Calculated properties

Compound	Case	Theory	IAO partial charge of Te [e]	IAO atomic charge averaged over the F ligands [e]	Partial charge on the hydroxide ligand from intrinsic atomic orbital analysis [e]	IAO charge on the most positive H [e]
[TeF₄(OH)]⁻(aq)	distorted SPY-5, singlet	ωB97M-V/SMD//B3LYP-D4 with no outer waters	2.25	-0.70	-0.47	0.407